Calculated properties

HISS gives Ga-on-Hf substitutional defect near the amorphous HfO₂/amorphous In₃GaZn₂O₈ heterointerface (within a-HfO₂, 5.8 Å beyond interface 2, first shell of 6 O) (remark: one site in one model; shallow levels aren't counted) a stable charge state at the VBM of amorphous In₃GaZn₂O₈ of 1 e and a stable charge state with the Fermi level at the conduction band minimum of a-In₃GaZn₂O₈ of -1 e. r2SCAN predicts that interstitial-type O defect near the boundary of non-crystalline Al₂O₃ on non-crystalline In₃GaZn₂O₈ (interface 1, 2.2 Å into a-Al₂O₃, bonds to 1 Al + 1 In + 1 O (q = +2) and to 2 Al + 1 In (q = -2)) (remark: one site in one model; shallow levels aren't counted) has a stable charge state at the VBM of amorphous In₃GaZn₂O₈ of 1 e and a stable charge state with the Fermi level at the conduction band minimum of a-In₃GaZn₂O₈ of -1 e.